Simulation summary

ThHf2O6 (#12) | r²SCAN+D3(BJ) | mean electronic dielectric constant ε∞: 4.008 | directionally averaged long-wavelength refractive index: 2.002
hexagonal La2O3, uniaxial strain ∥ [1-100]: -1.5% | MACE-MPA-0 (machine-learned potential) | lowest q = 0 optical phonon frequency ν_opt (minus sign if imaginary): 90.08 cm⁻¹
Cd3HgTe4 (#6) | B3LYP | computed Eg: 1.22 eV [experiment: Cd0.75Hg0.25Te (alloy, F-43m): optical gap = 1.15 eV (film, electrodeposited as x = 0.72, annealed at 300 C with Hg loss, optical absorption)]
BaCaMn2Bi4 (#99), biaxially strained by -1% in the (100) plane | SevenNet-l3i5 (machine-learned potential) (remark: not the ground state) | average volume per atom: 29.7 Å3/atom
TaN (P-62m), +3% biaxial strain in the (0001) plane | DFT (PBEsol) (remark: doubtful: the k-mesh, or the interpolation on it, may be too coarse) | DOS within ~0.2 eV of EF: 0.101 states/eV per atom
Ru2PtAgAl (#107) | DFT (PBEsol) | lattice parameter a: 2.863 Å | lattice parameter c: 17.48 Å | theoretical density: 12.34 g/cm^3 | average distance from each atom to its closest neighbor: 2.612 Å | minimum first-shell distance around Pt: 2.697 Å | longest Pt–X distance (X = first-shell neighbor): 2.863 Å
Pb2HfSnO6 (#25) | DFT (PBEsol) | hole effective mass mh* harmonically averaged over directions: 0.622 m_e
ZrO2 (P42/nmc), at 6 GPa | DFT (PBE) | lattice parameter a: 3.592 Å | lattice parameter c: 5.190 Å | theoretical density: 6.110 g/cm^3 | average distance from each atom to its closest neighbor: 2.078 Å | minimum first-shell distance around O: 2.078 Å | longest O–X distance (X = first-shell neighbor): 2.078 Å [experiment: ZrO2 (tetragonal, P42/nmc) at ambient pressure: a = 5.11 Å (face-centred fluorite-type cell), density = 6.1 g/cm³ (theoretical density)]